Q: What does DFT-HSE06 give for the vacancy-vacancy pair (V<sub>O</sub>–V<sub>Hf</sub>) in monoclinic hafnium oxide (charge -1, spin 1/2, on the O site with 3 Hf at a mean 2.08 Å, about C1 symmetry, nucleus: Hf with 7 O at 2.05 to 2.23 Å, 2.19 Å from the atom with the most spin) (remark: this charge is never the stable one; the isotropic part lacks core polarization)?
A: The ¹⁷⁷Hf principal hyperfine coupling constant (smallest in magnitude) is -18.8 MHz, the ¹⁷⁷Hf principal hyperfine coupling constant (middle by magnitude) is -19.0 MHz and the largest-magnitude principal value of the ¹⁷⁷Hf hyperfine tensor is -19.6 MHz.